DFT results

Compound  Space group  System  Method  Remark  Result
initially bare α-Al2O3(1-102), after adsorbing 0.8 HBr per nm²  -  1.22 nm² cell  r²SCAN+rVV10  -  mean Bader charge of added Br bonded to 1 Al -0.79 e; ⟨d(Br–Al)⟩ for added Br bonded to 1 Al 2.404 Å
amorphous In-Ga-O with In:Ga = 1:5  -  Ga atom (with a share of the trapped electrons; neighbours O at 1.86, 1.91 and 1.98 Å; nearest metal Ga at 2.38 Å; 5.47 Å from the defect) at interstitial H (charge -1; as a hydroxyl; nearest metals Ga at 2.6 Å, Ga at 2.6 Å, Ga at 2.8 Å, Ga at 2.8 Å and In at 3.0 Å)  DFT (r2SCAN)  such values missed their lab check; a learned potential made the glass; the structure isn't a minimum in HSE06; metals trap two of the electrons, and in HSE06 such forms are almost never as stable as charge +1; includes a lasting rearrangement of the glass  gallium-71 quadrupolar coupling C_Q 21.6 MHz; quadrupolar asymmetry 0.55
monoclinic InGaZnO₄  P2/m, no. 10  (N_O–V_In) defect complex, Ga and Zn ordered in rows, charge -1, spin 1/2, on the In site with 6 O at a mean 2.19 Å and the O site with 1 Ga and 3 In at a mean 2.15 Å, about C1 symmetry, nucleus: In with 5 O at 2.03 to 2.18 Å, 3.34 Å from the atom with the most spin  hybrid DFT (HSE06)  this charge is never the stable one; the isotropic part lacks core polarization  A_iso(¹¹⁵In) -6.25 MHz; anisotropic ¹¹⁵In hyperfine interaction constant b (A∥ = a + 2b) 1.12 MHz
zinc-blende GaAs  -  (Ga_As–Mg_Ga) defect complex, ground-state structure at each charge state q  DD-r²SCAN  -  transition level ε(0/-1) measured from the VBM 0.28 eV; pressure dependence of the (0/-1) level above E_V, d(E_T − E_V)/dP -8 meV/GPa; rate of change with pressure of E_C − E_T for the (0/-1) level 122 meV/GPa
anatase TiO2 with 1 La for Ti and 1 Ta for Ti in 8 formula units  -  lowest arrangement found, stress-free, space group P1, the ideal anatase cell's axes a ≤ b  DFT (LDA)  the same calculation in r2SCAN+rVV10 missed its lab check; the cell is polar, so this may be a frozen ferroelectric's response  proportion of the ionic dielectric response along a arising from the soft phonon 0.12; fractional soft-mode contribution to ε_ion along c 0.21
oxidative addition reaction RuCl₂(CO)₂ + CH₄ → RuH(CH₃)Cl₂(CO)₂ in the gas phase  -  -  transition-state theory with Eckart tunneling on r²SCAN-D4//ωB97X-D3(BJ)  the same calculation in ωB97M-V missed its lab check on rates; a lower saddle may exist; may be far slower at low pressure  log10(k_∞/cm³ molecule⁻¹ s⁻¹) at 100 °C -30.4; log10(k_∞/cm³ molecule⁻¹ s⁻¹) at 200 °C -26.7; log10(k_∞/cm³ molecule⁻¹ s⁻¹) at 300 °C -24.2; log10(k_∞/cm³ molecule⁻¹ s⁻¹) at 400 °C -22.5
dmap* + HCOOH* → Hdmap* + HCOO* on Ni(111)  -  Hdmap: 1-dimethylamino-2-propanol, dmap: 1-dimethylamino-2-propoxide  optB88-vdW//rev-vdW-DF2  the same calculation in rev-vdW-DF2 missed its lab check; no saddle was found on the path  forward barrier on the proposed reaction coordinate, measured from the reactants adsorbed apart from each other 0.42 eV
monoclinic ZrO₂  -  (Al_Zr–Al_Zr) defect complex, in the q = 0 charge state  DFT (r2SCAN)  such values missed their lab check, which had only other elements  Zr 3d E_B(defective) − E_B(pristine) in the initial-state picture for an atom 3.4 Å from the defect centre 0.03 eV; Zr 3d E_B(defective) − E_B(pristine) in the initial-state picture for an atom 4.8 Å from the defect centre 0.19 eV; mean initial-state Zr 3d binding energy shift of 2 atoms at 5.1 Å from the defect centre, relative to the pristine crystal -0.15 eV